SrMgSe2 in R-3m, no. 166
functional: GGA-PBEsol
formation enthalpy: -1.62 eV per atom

Bi7SbSe12 in Pm, no. 6
functional: rVV10
formation enthalpy: -0.34 eV per atom

Ti2MnIr2CuGa2 in P-4m2
functional: DFT-LDA
remark: doubtful: it includes the strain energy of another functional's geometry
formation enthalpy: -0.60 eV per atom

MgSi2O5 in Cmcm, no. 63
functional: optB88-vdW
remark: doubtful: it includes the strain energy of another functional's geometry
formation enthalpy: -2.85 eV per atom